Computed values

Crystal  Space group  Case  Theory  Result
Pb2ZrGeN4  No. 8  5 GPa  PBEsol  unit-cell parameter a 9.499 Å; unit-cell parameter b 5.816 Å; cell parameter along the c axis 5.348 Å; crystal density 8.559 g/cm^3; average distance from each atom to its closest neighbor 1.983 Å; minimum distance from Ge to its nearest neighbors 1.823 Å
KLaTi2O6  P4/mmm  +2.4% biaxial strain in the (001) plane  GW (G0W0 from PBEsol)  computed bandgap 3.19 eV